DFT results

With DFT (PBEsol), we obtain for the band of the bend of OH bonded to Si (mixed with the Si-O stretch of OH bonded to Si; one mode per cell) at the reacting site after the step O-H* + Hf(MeCp)2Me(OMe) → O-Hf(MeCp)2Me* + MeOH on SiO$_{2}$(101) (α-cristobalite, 4.9 single silanols/nm²) (1.6 nm² per periodic cell) (remark: not checked against measurements; the product may have lower forms) an infrared intensity (per cell, field normal to the surface) of 44 km/mol.